DFT (r2SCAN) predicts that Li substituting for Mg in Ba3MgO in Pm-3m (1 in 8) has a substitution energy E_sub of 0.23 eV.

DFT (LDA) gives Al replacing Ga (site 1 of 2) in In3GaAs4 in Cm, no. 8 (1-in-6 replacement) (remark: doubtful: it includes the strain energy of another functional's geometry) a substitution energy E_sub of -0.35 eV.

r2SCAN+SOC gives Hg replacing Al in TiNbMoAl in P4mm, no. 99 (1-in-8 replacement) a substitution energy E_sub of 0.93 eV.

r2SCAN+rVV10 gives Sn substituting for Se in GeSe2 in I-42d (1 in 32) a substitution energy E_sub of 1.12 eV.

PET-OMAD-S (machine-learned potential) predicts that La replacing Ca in Ca2MgCu4Si3 in C222, no. 21 (1-in-6 replacement) has a substitution energy E_sub of -0.68 eV.

hybrid DFT (HSE06) predicts that Cl substituting for O in Ca6Mg2O in Fm-3m (1 in 4) has a substitution energy E_sub of 2.55 eV.

hybrid DFT (HSE06) predicts that Si replacing P (site 2 of 5) in In5AlP5Sb in P3m1, no. 156 (1-in-15 replacement) (remark: doubtful: it includes the strain energy of another functional's geometry) has a substitution energy E_sub of 1.72 eV.

MACE-MPA-0 (machine-learned potential) predicts that Ta replacing W (site 1 of 2) in W2Ru3Ir3 in P-6m2, no. 187 (1-in-6 replacement) has a substitution energy E_sub of -0.83 eV.

DFT (PBEsol) predicts that Co replacing Cu (5-fold site) in La2PdCu3Zn4 in P-4m2, no. 115 (1-in-12 replacement) has a substitution energy E_sub of 0.20 eV.

DFT (r2SCAN) predicts that Al replacing Zn (site 1 of 3) in MgLa2Zn4Si3 in C222, no. 21 (1-in-12 replacement) has a substitution energy E_sub of 0.35 eV.

r2SCAN+D3(BJ)+SOC gives Cd replacing In in CuIn in P6_3/mmc, no. 194 (1-in-12 replacement) (remark: doubtful: it includes the strain energy of another functional's geometry) a substitution energy E_sub of -0.02 eV.

SCAN predicts that Mn substituting for Te in TeO2 in P212121 (1 in 8) (remark: doubtful: it includes the strain energy of another functional's geometry) has a substitution energy E_sub of -1.18 eV.

SCAN+rVV10 gives Sb replacing Te (site 3 of 8) in W2MoVTe8 in P3m1, no. 156 (1-in-24 replacement) (remark: doubtful: it includes the strain energy of another functional's geometry) a substitution energy E_sub of 1.11 eV.

DFT (PBEsol) predicts that Br replacing Te in MgPd7Te2 in Fmmm, no. 69 (1-in-6 replacement) has a substitution energy E_sub of 1.26 eV.

PET-OMAD-S (machine-learned potential) gives Cd replacing In (next to 4 As) in In4AlN2As3 in Cm, no. 8 (1-in-12 replacement) a substitution energy E_sub of 0.50 eV.

optB88-vdW predicts that Na substituting for V in alpha-V2O5 in Pmmn (1 in 8) (remark: doubtful: it includes the strain energy of another functional's geometry) has a substitution energy E_sub of 7.40 eV.